Computed values

| crystal | system | theory | remark | result |
|---|---|---|---|---|
| MoSi2-type PdZr2 | r2SCAN-relaxed structure | LAK | - | average carrier speed at the Fermi level 5.44 ×10⁵ m/s |
| 4H-SiC(0001), with one H on each top Si atom | band of the antisymmetric Mo-O stretch of O bonded to Mo (one mode per cell) at the reacting site after the step Si-H* + MoO2Cl2 → Si-MoO2Cl* + HCl, 1.0 nm² cell | DFT-PBEsol | the product may have lower forms | harmonic vibrational wavenumber ν̃ 974 1/cm |
| Ru(c-C(CHCH3)CHCHCHCHCH)* → Ru* + c-C(CHCH3)CHCHCHCHCH* on Ru(0001) | - | harmonic transition-state theory on RPBE//rev-vdW-DF2 | - | log10 of the forward rate constant in s⁻¹ at 200 °C 7.9; log10 of the forward rate constant in s⁻¹ at 300 °C 8.7; log10 of the forward rate constant in s⁻¹ at 400 °C 9.2; log10 of the reverse rate constant in s⁻¹ at 300 °C, per site at unit coverages 5.7 |
| YF3 surface with (010) orientation | reaction Y* + F* + H2(g) → YH* + HF(g) at a top Y atom (originally bonded to 8 F), lateral cell area of 1.66 nm² | r²SCAN+rVV10 | not checked against measurements | reaction energy of the ligand's uptake 2.50 eV |